DFT results

rev-vdW-DF2 predicts that trigonal GST-147 (+6.75% shear strain between [11-20] and [0001]) has a mean distance to the nearest neighbour of 2.995 Å, a shortest distance from Sb to its first shell of neighbours of 2.992 Å and a longest distance from Sb to its first shell of neighbours of 3.202 Å.
PBEsol gives Ga₃SbN₄ in P3m1 (on the lattice of Ga3AlN4) a mean distance to the nearest neighbour of 1.906 Å and a mean distance from the Sb site to its 4 nearest neighbours of 2.161 Å.
PBEsol gives ZnBi in Pbca (+1.6% biaxial strain in the (001) plane, other dimensions held) a mean distance to the nearest neighbour of 2.706 Å, a shortest distance from Bi to its first shell of neighbours of 2.759 Å and a longest distance from Bi to its first shell of neighbours of 3.025 Å.
PBEsol predicts that Si₆O in P-31c (on the lattice of Ge6O) has a mean distance to the nearest neighbour of 2.419 Å and a mean distance from the Si site to its first shell of neighbours of 2.419 Å.
PBEsol predicts that Pd5TlSe in P4/mmm (on the lattice of Pd5CaSe) has a mean distance to the nearest neighbour of 2.624 Å and a mean distance from the Tl site to its 12 nearest neighbours of 2.865 Å.
PBE gives CdSiAs2 in I-42d (on the lattice of ZnSiAs2) a mean distance to the nearest neighbour of 2.381 Å and a mean distance from the Cd site to its 4 nearest neighbours of 2.566 Å.
PBEsol predicts that Mn₃Fe₃Pb₂ in P-6m2 (on the lattice of Mn3Fe3Sn2) has a mean distance to the nearest neighbour of 2.474 Å and a mean distance from the Pb site to its 12 nearest neighbours of 2.711 Å.
r2SCAN gives lead titanate in Amm2 (on the lattice of PbZrO3) a mean distance to the nearest neighbour of 1.973 Å and a mean distance from the Ti site to its 6 nearest neighbours of 2.119 Å.